Relaxed structures from a DFT study of Si on C's site near the interface of nitrided SiO2 on the polar faces of 4H-SiC

They can include metastable forms and reference structures, such as a clean host or a free molecule. Learned potentials proposed many of the starting structures, and made any amorphous part.

A periodic cell (C82H3N13O62Si123, charge -2), relaxed in HSE06:
283
Lattice="11.0972 0 0 -0.4268 11.089 0 -0.4669 -0.38 26.8402" pbc="T T T"
Si 6.543 6.581 0.508
C 7.977 0.741 0.586
C 2.032 2.057 0.745
C 3.282 7.309 0.721
C 0.262 7.96 0.66
C 10.155 2.877 0.842
C 1.23 5.063 0.91
N 8.366 9.003 0.874
N 5.36 9.694 0.914
N 4.993 1.405 0.982
N 7.111 3.535 1.032
N 4.163 4.248 1.012
N 9.364 5.637 1.011
N 2.446 10.279 0.98
N 10.567 10.96 0.951
Si 9.754 1.099 1.342
Si 4.968 7.999 1.311
Si 1.983 8.563 1.308
Si 7.09 10.079 1.285
Si 1.559 0.326 1.398
Si 6.684 1.883 1.409
Si 3.737 2.587 1.413
Si 10.032 9.222 1.354
Si 4.107 10.816 1.423
Si 0.771 3.339 1.455
Si 8.807 4.063 1.472
Si 5.832 4.674 1.482
Si 2.949 5.52 1.452
Si -0.179 6.289 1.512
Si 8.477 7.194 1.486
C 4.973 7.799 3.229
C 1.978 8.503 3.233
C 7.111 10.039 3.226
C 1.577 0.386 3.291
C 9.672 1.129 3.25
C 6.697 1.843 3.3
C 3.699 2.591 3.311
C 0.743 3.329 3.326
C 8.826 4.069 3.343
C 5.843 4.798 3.349
C 2.888 5.569 3.323
C 7.943 7.042 3.341
C 10.127 9.271 3.268
C 4.122 10.749 3.309
C -0.099 6.276 3.365
Si 9.678 7.539 3.819
Si 6.265 0.133 3.917
Si 3.271 0.876 3.929
Si 0.288 1.599 3.901
Si 8.401 2.343 3.914
Si 5.416 3.079 3.935
Si 2.446 3.838 3.933
Si 10.546 4.565 3.936
Si 7.547 5.334 3.924
Si 4.591 6.071 3.905
Si 1.589 6.79 3.918
Si 6.696 8.288 3.858
Si 3.688 9.013 3.88
Si 0.709 9.748 3.891
Si 8.833 10.483 3.868
C 6.266 0.137 5.821
C 3.281 0.878 5.826
C 0.294 1.607 5.804
C 8.406 2.344 5.815
C 5.425 3.087 5.827
C 2.443 3.839 5.824
C 10.545 4.567 5.825
C 7.556 5.316 5.821
C 4.582 6.067 5.807
C 1.592 6.798 5.819
C 9.692 7.537 5.788
C 6.69 8.289 5.788
C 3.701 9.008 5.798
C 0.73 9.737 5.799
C 8.829 10.479 5.784
Si 1.573 0.368 6.408
Si 9.684 1.104 6.402
Si 6.702 1.857 6.43
Si 3.72 2.603 6.425
Si 0.729 3.337 6.413
Si 8.829 4.083 6.408
Si 5.853 4.826 6.42
Si 2.877 5.571 6.415
Si -0.136 6.314 6.397
Si 7.987 7.053 6.394
Si 4.995 7.789 6.415
Si 2.004 8.516 6.43
Si 10.112 9.245 6.401
Si 7.124 9.995 6.414
Si 4.133 10.73 6.424
C 1.578 0.365 8.297
C 9.686 1.104 8.291
C 6.702 1.863 8.328
C 3.728 2.606 8.31
C 0.733 3.337 8.307
C 8.825 4.089 8.293
C 5.844 4.823 8.322
C 2.877 5.565 8.305
C -0.135 6.31 8.293
C 7.979 7.046 8.314
C 4.989 7.779 8.32
C 2.002 8.512 8.339
C 10.116 9.261 8.315
C 7.123 9.995 8.32
C 4.134 10.728 8.33
Si -0.122 -0.108 8.934
Si 7.983 0.628 8.937
Si 4.993 1.367 8.941
Si 2.03 2.079 8.889
Si 10.088 2.838 8.866
Si 7.128 3.596 8.934
Si 4.142 4.331 8.946
Si 1.16 5.1 8.884
Si 9.265 5.808 8.923
Si 6.272 6.549 8.936
Si 0.286 8.022 8.947
Si 8.41 8.77 8.934
Si 5.417 9.495 8.946
Si 3.286 7.281 8.954
Si 2.424 10.236 8.956
C 10.081 2.836 10.721
C -0.114 -0.096 10.846
C 7.985 0.635 10.84
C 4.988 1.367 10.842
C 2.041 2.068 10.755
C 7.134 3.6 10.836
C 1.162 5.11 10.753
C 9.268 5.802 10.836
C 6.272 6.547 10.842
C 8.412 8.78 10.837
C 4.144 4.331 10.862
C 3.277 7.272 10.868
C 0.275 8.019 10.865
C 5.41 9.484 10.853
C 2.418 10.231 10.873
Si 0.728 3.337 11.137
Si 9.705 1.145 11.433
Si 6.697 1.875 11.435
Si 8.862 4.066 11.431
Si 7.988 7.049 11.428
Si 7.117 9.999 11.448
Si 1.584 0.396 11.497
Si 3.7 2.603 11.456
Si 5.862 4.825 11.472
Si 2.841 5.542 11.482
Si -0.125 6.278 11.479
Si 4.983 7.751 11.487
Si 1.98 8.496 11.479
Si 10.114 9.282 11.47
Si 4.136 10.726 11.455
C 0.729 3.331 12.864
C 9.723 1.173 13.338
C 6.68 1.886 13.308
C 7.996 7.06 13.299
C 7.107 10.009 13.339
C 4.132 10.712 13.349
C 3.683 2.615 13.369
C 8.899 4.051 13.357
C 5.902 4.833 13.393
C 2.819 5.503 13.423
C -0.133 6.253 13.44
C 4.965 7.72 13.415
C 1.963 8.486 13.37
C 10.108 9.315 13.386
C 1.585 0.419 13.49
Si 6.252 0.161 13.932
Si 0.354 1.843 13.886
Si 8.403 2.359 13.92
Si 2.206 3.738 13.876
Si -0.378 4.384 13.888
Si 7.661 5.334 13.916
Si 9.675 7.585 13.947
Si 3.68 8.983 13.92
Si 8.799 10.556 13.941
Si 3.328 0.89 13.99
Si 5.417 3.128 13.98
Si 4.545 5.96 14.046
Si 6.696 8.264 13.962
Si 1.562 6.734 14.068
Si 0.715 9.746 14.059
C 0.731 3.304 15.178
H 6.712 8.259 15.443
O 7.954 5.46 15.532
O 3.485 8.94 15.545
O 3.631 0.968 15.615
O 8.38 2.192 15.563
O 8.543 10.742 15.579
N 6.295 0.408 15.676
N 5.371 3.1 15.745
O 4.529 5.664 15.688
N 9.508 7.783 15.664
N 1.628 6.799 15.849
N 0.738 9.431 15.808
Si 7.912 0.756 16.183
Si 5.05 1.459 16.267
H 0.716 3.276 16.266
Si 2.129 8.439 16.276
Si 8.98 6.334 16.422
Si 5 4.488 16.722
O 10.347 5.455 16.701
Si -0.612 8.778 16.687
Si 0.61 6.259 17.157
O 6.099 5.192 17.696
O 8.192 6.796 17.727
O 0.036 7.684 17.709
O 7.895 0.87 17.763
O 3.923 3.91 17.831
O 2.59 8.436 17.804
O 9.796 9.694 17.826
O 4.885 1.487 17.878
Si 6.856 6.36 18.51
O 1.181 5.657 18.572
Si 3.985 2.552 18.726
O 5.943 7.681 18.718
O 0.25 0.67 18.837
O 2.493 1.977 18.932
Si 10.003 10.471 19.222
Si 7.605 0.374 19.264
Si 2.45 8.857 19.341
O 5.999 10.345 19.305
O 2.04 10.42 19.356
Si 1.698 0.742 19.564
Si 5.518 8.851 19.759
O 8.545 10.795 19.751
O 7.429 5.798 19.899
O 10.132 6.167 19.994
Si 0.668 6.369 19.982
O 3.924 8.785 19.987
O 7.419 1.714 20.134
O 1.41 7.834 20.055
O 4.634 2.705 20.18
O -0.389 9.841 20.574
Si 8.81 5.511 20.694
O 8.876 3.886 20.848
O 1.411 0.883 21.159
O 6.207 8.501 21.164
Si 7.88 2.701 21.346
O 1.126 5.672 21.363
Si 5.088 2.517 21.717
Si 0.196 10.709 21.846
O 6.482 3.333 21.887
O 8.668 6.2 22.126
O 7.616 10.466 22.149
O 5.453 1.002 22.168
O 8.629 1.865 22.508
Si 6.658 9.232 22.522
O 3.854 2.951 22.638
O 10.514 0.101 22.774
O 1.25 9.944 22.799
Si 8.957 0.365 23.035
Si 1.209 5.738 22.98
O 6.36 5.812 23.28
O 5.394 9.801 23.333
O 1.741 4.288 23.413
Si 7.767 6.614 23.384
O 7.476 8.192 23.398
O 2.251 6.861 23.459
Si 5.31 0.215 23.585
O -0.163 6.074 23.728
O 3.746 0.168 23.886
Si 3.098 3.594 23.91
Si 2.033 10.345 24.177
O 4.159 4.678 24.442
O 4.543 7.299 24.442
Si 5.264 5.847 24.468
O 8.589 0.03 24.579
O 8.581 6.395 24.738
O 6.141 0.899 24.803
Si 2.971 7.481 24.761
O 2.528 9.01 24.902
O 2.613 2.543 25.032
O 1.529 0.134 25.138
Si 10.087 6.001 25.12
O -0.059 2.118 25.238
O 8.285 2.367 25.378
O 10.025 4.419 25.459
Si 7.596 0.884 25.576
Si 1.423 1.649 25.72
O 6.121 5.724 25.789
Si 9.748 2.886 25.884
O 2.652 6.69 26.134
O -0.337 7.13 26.101
H 0.792 4.688 26.66

A periodic cell (C83H3N13O62Si122), relaxed in r2SCAN:
283
Lattice="11.0972 0 0 -0.4268 11.089 0 -0.4669 -0.38 26.8402" pbc="T T T"
C 7.962 0.733 0.54
C 7.631 5.981 0.499
C 0.131 7.903 0.644
C 2.039 2.057 0.709
C 3.353 7.299 0.722
C 10.17 2.852 0.768
C 1.192 5.051 0.842
N 9.045 5.496 0.766
N 4.951 1.387 0.934
N 8.276 8.972 0.857
N 5.324 9.73 0.881
N 2.389 10.241 0.944
N 10.527 10.955 0.883
N 7.091 3.424 0.971
N 4.251 4.321 0.96
Si 9.723 1.103 1.297
Si 1.968 8.537 1.342
Si 9.982 9.293 1.262
Si 7.027 10.145 1.255
Si 1.54 0.326 1.359
Si 6.628 1.82 1.374
Si 3.755 2.624 1.357
Si 0.768 3.313 1.414
Si 8.759 3.92 1.411
Si 5.995 4.704 1.405
Si 2.961 5.528 1.417
Si 10.787 6.196 1.375
Si 7.447 7.511 1.406
Si 5.087 8.035 1.385
Si 4.047 10.81 1.387
C 1.523 0.387 3.248
C 9.637 1.131 3.206
C -0.232 6.27 3.24
C 7.867 7.101 3.221
C 1.921 8.501 3.228
C 10.058 9.243 3.179
C 7.053 10.061 3.202
C 6.649 1.841 3.264
C 3.669 2.615 3.254
C 0.709 3.335 3.281
C 8.782 4.056 3.277
C 5.824 4.849 3.269
C 2.835 5.574 3.279
C 4.902 7.836 3.274
C 4.06 10.754 3.275
Si 9.598 7.545 3.839
Si 8.775 10.493 3.84
Si 6.199 0.148 3.91
Si 3.226 0.894 3.899
Si 0.25 1.61 3.88
Si 8.351 2.337 3.896
Si 5.38 3.104 3.888
Si 2.409 3.843 3.905
Si 10.489 4.547 3.894
Si 7.517 5.349 3.87
Si 4.535 6.091 3.888
Si 1.509 6.783 3.862
Si 6.615 8.336 3.909
Si 3.62 9.032 3.901
Si 0.652 9.744 3.859
C 9.629 7.542 5.748
C 8.784 10.488 5.749
C 6.216 0.145 5.803
C 3.236 0.892 5.791
C 0.25 1.616 5.772
C 8.363 2.352 5.784
C 5.388 3.109 5.78
C 2.401 3.846 5.788
C 10.501 4.573 5.777
C 7.518 5.338 5.768
C 4.536 6.075 5.779
C 1.524 6.795 5.765
C 6.644 8.301 5.796
C 3.644 9.023 5.797
C 0.669 9.746 5.76
Si 1.529 0.38 6.392
Si 9.643 1.116 6.39
Si 6.657 1.87 6.417
Si 3.682 2.617 6.406
Si 0.689 3.345 6.395
Si 8.787 4.093 6.388
Si 5.812 4.84 6.404
Si 2.826 5.575 6.395
Si -0.186 6.31 6.383
Si 7.933 7.058 6.405
Si 4.938 7.798 6.419
Si 1.944 8.519 6.413
Si 10.063 9.261 6.392
Si 7.08 10.014 6.418
Si 4.082 10.744 6.426
C 1.542 0.374 8.274
C 9.649 1.113 8.27
C 6.665 1.875 8.306
C 3.694 2.617 8.285
C 0.696 3.347 8.278
C 8.788 4.099 8.266
C 5.812 4.835 8.298
C 2.837 5.576 8.279
C -0.176 6.318 8.268
C 7.943 7.054 8.302
C 4.95 7.788 8.31
C 1.958 8.518 8.314
C 10.076 9.265 8.292
C 7.087 10.007 8.308
C 4.095 10.74 8.319
Si -0.157 -0.099 8.927
Si 7.948 0.642 8.935
Si 4.958 1.38 8.94
Si 1.996 2.09 8.88
Si 10.055 2.848 8.858
Si 7.093 3.605 8.93
Si 4.108 4.342 8.938
Si 1.124 5.107 8.877
Si 9.229 5.814 8.923
Si 6.235 6.558 8.938
Si 0.249 8.028 8.943
Si 8.373 8.781 8.936
Si 5.38 9.507 8.947
Si 3.246 7.29 8.95
Si 2.387 10.244 8.951
C 2.015 2.079 10.743
C 10.057 2.846 10.71
C 1.136 5.117 10.743
C -0.14 -0.088 10.835
C 7.957 0.645 10.832
C 4.963 1.379 10.835
C 7.109 3.609 10.827
C 9.243 5.811 10.829
C 6.248 6.555 10.837
C 8.385 8.788 10.832
C 5.384 9.495 10.848
C 4.119 4.341 10.852
C 3.25 7.281 10.859
C 0.249 8.027 10.855
C 2.392 10.239 10.863
Si 0.703 3.345 11.148
Si 9.681 1.154 11.435
Si 6.671 1.885 11.444
Si 8.838 4.073 11.435
Si 7.964 7.057 11.439
Si 1.561 0.405 11.499
Si 3.676 2.613 11.462
Si 5.839 4.834 11.481
Si 2.817 5.551 11.487
Si -0.148 6.286 11.486
Si 4.958 7.76 11.492
Si 1.956 8.505 11.485
Si 10.091 9.29 11.475
Si 7.091 10.009 11.456
Si 4.111 10.739 11.462
C 0.714 3.339 12.874
C 9.705 1.18 13.335
C 6.663 1.894 13.315
C 7.983 7.069 13.308
C 7.091 10.018 13.345
C 3.668 2.623 13.375
C 8.882 4.057 13.354
C 5.889 4.842 13.402
C 2.808 5.513 13.429
C -0.143 6.263 13.445
C 4.95 7.73 13.415
C 1.952 8.498 13.369
C 10.097 9.323 13.387
C 4.118 10.726 13.352
C 1.573 0.428 13.493
Si 0.338 1.848 13.899
Si 8.387 2.367 13.93
Si 2.192 3.746 13.892
Si -0.393 4.392 13.9
Si 7.654 5.341 13.933
Si 3.671 8.996 13.923
Si 8.788 10.561 13.947
Si 6.238 0.17 13.953
Si 3.316 0.9 14.012
Si 5.403 3.137 13.996
Si 9.666 7.596 13.962
Si 6.681 8.272 13.975
Si 4.535 5.971 14.064
Si 1.556 6.747 14.084
Si 0.705 9.756 14.071
C 0.713 3.308 15.196
O 7.987 5.457 15.543
H 6.695 8.263 15.457
O 3.494 8.967 15.547
O 3.626 0.978 15.639
O 8.375 2.195 15.572
O 8.545 10.739 15.585
N 6.291 0.415 15.701
O 4.543 5.685 15.71
N 9.527 7.786 15.678
N 5.362 3.109 15.76
N 0.745 9.447 15.82
N 1.651 6.82 15.862
Si 7.917 0.755 16.202
Si 5.046 1.47 16.304
H 0.696 3.282 16.285
Si 2.146 8.465 16.295
Si 9.027 6.323 16.435
Si 5.018 4.502 16.744
O 10.399 5.454 16.724
Si -0.598 8.785 16.711
Si 0.654 6.272 17.189
O 6.156 5.172 17.702
O 0.062 7.695 17.735
O 7.942 0.855 17.783
O 8.267 6.78 17.755
O 2.618 8.472 17.819
O 9.815 9.714 17.846
O 4.904 1.515 17.923
O 3.945 3.939 17.869
Si 6.932 6.322 18.527
O 1.268 5.676 18.592
O 6.022 7.647 18.73
Si 4.043 2.602 18.797
O 0.352 0.649 18.895
O 2.567 2.016 19.091
Si 7.685 0.371 19.293
O 6.092 10.326 19.346
Si 10.078 10.461 19.253
Si 2.533 8.871 19.366
O 2.157 10.441 19.43
Si 1.783 0.741 19.657
O 9.064 -0.256 19.809
Si 5.602 8.822 19.762
O 7.54 5.735 19.899
Si 0.815 6.361 20.035
O 4.011 8.761 19.993
O 10.283 6.148 20.107
O 1.502 7.848 20.095
O 7.499 1.726 20.153
O 4.741 2.828 20.231
O -0.323 9.775 20.59
Si 8.92 5.485 20.713
O 9.041 3.865 20.88
O 6.282 8.437 21.17
O 1.464 0.813 21.259
Si 8.033 2.683 21.358
O 1.397 5.677 21.399
Si 5.246 2.587 21.745
O 6.666 3.348 21.942
Si 0.267 10.598 21.887
O 5.539 1.026 22.111
O 8.692 6.185 22.138
O 7.635 10.446 22.166
O 8.79 1.814 22.502
Si 6.677 9.206 22.519
O 10.579 -0.065 22.846
O 4.12 3.063 22.787
O 1.324 9.81 22.843
Si 9.035 0.302 23.034
Si 1.545 5.802 23.006
O 5.383 9.783 23.294
Si 7.84 6.623 23.41
O 7.458 8.18 23.445
Si 5.34 0.225 23.506
O 6.482 5.745 23.541
O 2.674 6.878 23.476
O 2.045 4.391 23.584
O 0.142 6.167 23.719
O 3.768 0.221 23.78
Si 3.357 3.614 24.09
Si 2.155 10.296 24.162
O 8.632 0.012 24.593
O 8.786 6.499 24.689
O 6.157 0.901 24.754
O 4.449 4.555 24.852
Si 5.597 5.698 24.891
Si 3.252 7.48 24.862
O 2.846 9.037 24.901
Si 10.268 6.021 25.006
O 4.844 7.15 25.035
O 1.632 0.074 25.144
O 2.729 2.498 25.086
O 0.001 2.09 25.184
O 8.311 2.383 25.325
O 10.121 4.428 25.355
Si 7.608 0.895 25.51
Si 1.488 1.61 25.67
Si 9.798 2.888 25.785
O 6.731 5.408 26.022
O -0.257 7.138 26.076
O 2.588 6.735 26.151
H 0.795 4.642 26.594
